DFT-LDA run on RhSnPb (space group Ima2) (remark: doubtful: it includes the strain energy of another functional's geometry) finished: ΔH_mix relative to RhSn2 (I4/mcm) and RhPb2 (I4/mcm) = 16.98 meV per atom
rev-vdW-DF2 run on PbSn3Rh2 (space group Fmm2) (remark: doubtful: it includes the strain energy of another functional's geometry) finished: ΔH_mix relative to RhSn2 (I4/mcm) and RhPb2 (I4/mcm) = 8.554 meV per atom